Compound, Space group, Case, Functional, Remark, Result
"ZrO₂ (polar orthorhombic, No. 29) doped with Mg and Nb on 3.12% and 6.25% of the cation sites respectively", -, "stress-free, one SQS (Zr₂₉Nb₂MgO₆₄), homogeneous switching, polar layers become spacers and spacers become polar", r²SCAN, not checked against measurements; another path to the same state is lower, ΔE_sw (switching barrier) 62.6 meV per formula unit
Al₂MgO₄ spinel, "Fd3̄m, no. 227", "ruthenium at an interstitial site, Δμ_i = 0 for all elements, relative to the elemental phases", HSE, a lower state may be missing; the guest may have taken a host atom's site; a hybrid suits this metal reservoir poorly; not checked against measurements, "E_f(q = +4, E_F = E_VBM) -4.47 eV"
θ-CuAl₂(101) (Al/Cu termination) with a CH adlayer, -, surface cell area 1.41 nm², optB88-vdW//rev-vdW-DF2, not checked against measurements, "average formation energy per adsorbate at a coverage of 0.7 nm⁻², relative to gas-phase CH₄ and H₂ 1.58 eV; average formation energy per adsorbate at a coverage of 2.1 nm⁻², relative to gas-phase CH₄ and H₂ 1.51 eV"
"amorphous multicomponent oxide with In, Ga and Zn cations in a mole ratio of 5:1:6", -, "O atom (of a hydroxyl; neighbours Zn at 2.04 Å (which has 4 O), Ga at 2.15 Å (5 O), In at 2.31 Å (5 O); H at 0.967 Å; 0.97 Å from the defect) at interstitial H (charge -1; as a hydroxyl; nearest metals Zn at 2.5 Å, Zn at 2.6 Å, Ga at 2.7 Å, In at 2.7 Å and In at 2.8 Å)", LAK ΔSCF on r2SCAN geometries, "a learned potential made the glass; it may ionize in a larger cell; metals trap two of the electrons, and in HSE06 such forms are almost never as stable as charge +1; includes a lasting rearrangement of the glass; without the cell's charged background, about 0.2 eV higher per unit of positive charge", O 1s core-level shift (CLS) from the mean O binding energy in the pristine film 1.66 eV